formula	symmetry	case	functional	remark	result
CuV2O6	P-1	-2% uniaxial strain along [001]	HISS	-	calculated E_gap 4.4 eV
Hf₂VW₃	#123	on the lattice of Ta2VW3	r²SCAN	-	average nearest-neighbor distance 2.718 Å; ⟨d_NN⟩ (Hf site, 14-fold coordination) 2.968 Å
Os₂B₃	#194	-	LDA	-	electronic density of states near the Fermi level (within about 0.2 eV) 0.181 states/eV per atom
MgZn5Se2Te4	P3m1	-	GGA-PBEsol	-	electron band mass 0.11 mₑ
AgMnInTe₃	#8	spins up-up-down	HSE	-	largest single-site spin moment (m_max) 4.389 μ_B; energy relative to the ferromagnetically initialized state -33.61 meV per Mn atom
Co₂AgGe₄	#166	-	r²SCAN	-	ρ 7.850 g/cm^3; average nearest-neighbor distance 2.420 Å; a-axis length 3.832 Å; cell length c 25.76 Å; average Ge-site bond length (first coordination sphere) 2.650 Å
Mo₂ReSSe₅	#8	-	r2SCAN+D3(BJ)	-	heat of formation -0.6 eV/atom
Ta₃Os	#223	-1.5% uniaxial strain along [110]	GGA-PBEsol	-	electronic density of states near the Fermi level (within about 0.2 eV) 0.575 states/eV per atom; E_strain 3.215 meV atom⁻¹; uniaxial stress (+ tensile, − compressive) -4.080 GPa
ordered Cs₂CaCl₂I₀.₅Br₁.₅	#38	+0.5% uniaxial strain along [010]	r²SCAN	doubtful	direction-averaged hole mass m_h (harmonic mean) 1.840 mₑ
Ga₇P₅Sb₂	#160	-	GGA-PBEsol	-	V/N 22 Å3/atom
Mo₃Si₂	#127	-	PET-OMat-S (machine-learned potential)	-	V/N 14 Å3/atom
BaLa2Co	R-3m	-	GGA-PBEsol	-	V/N 35 Å3/atom